First-principles data

According to HSE06, ordered Ta0.5Nb0.5MoP2 [Pmm2] has a bulk modulus of 228 GPa.